Calculated properties

* 4H-SiC, vacancy–sulfur defect pair (V$_{\mathrm{C}}$–S$_{\mathrm{C}}$), 4H polytype, charge +1, spin 1/2, on the hexagonal site of C and the quasi-cubic site of C, about Cs symmetry, nucleus: Si with 4 C at 1.88 to 1.91 Å, 3.1 Å from the atom with the most spin, mean of 2 alike: r2SCAN on HSE06 geometries (remark: the isotropic part lacks core polarization) Si-29 contact hyperfine constant -9.91 MHz, b(²⁹Si) (A∥ = a + 2b) -0.89 MHz
* Si, cobalt–zinc defect pair (Co$_{\mathrm{i}}$–Zn$_{\mathrm{Si}}$), charge -1, spin 1, about C3v symmetry, nucleus: Si with 4 Si at 2.34 to 2.37 Å, 4.44 Å from the atom with the most spin, mean of 6 alike: HSE (remark: the isotropic part lacks core polarization) Si-29 contact hyperfine constant -5.20 MHz, b(²⁹Si) (A∥ = a + 2b) -0.41 MHz